{"compound": "O vacancy with added F near the Si₄O₅N₂/Si(001) interface", "system": "1.5 Å into the amorphous Si4O5N2 from interface 1", "method": "HISS", "remark": "one site in one model; not checked against measurements", "passivation energy relative to F₂ molecules (negative if exothermic) with the Fermi level at Si midgap [eV]": -3.86, "energy of the passivation reaction consuming HF and liberating 1/2 H₂, for a Fermi level in the middle of the Si gap (negative values exothermic) [eV]": -0.82}
{"compound": "•N≡Si2Ga dangling bond with an added F, near the interface of Si₃N₄ on polar-face Al₀.₂₅Ga₀.₇₅N", "system": "1.1 Å into the amorphous Si3N4 from interface 1, the metal face, (0001), of Al0.25Ga0.75N against Si3N4", "method": "DFT-r2SCAN", "remark": "one site in one model; the site was built around H, so may be tight; a lower structure may be missing; the passivant doesn't stay bonded at the defect; the defect moves or rebonds away from this site; not checked against measurements", "ΔE_rxn for passivation at EF = (EC + EV)/2 of Al₀.₂₅Ga₀.₇₅N (molecular F₂ reservoir, negative = exothermic) [eV]": -0.77, "reaction energy of passivation by HF with 1/2 H₂ released (negative if exothermic), EF at mid-gap of Al₀.₂₅Ga₀.₇₅N [eV]": 2.05}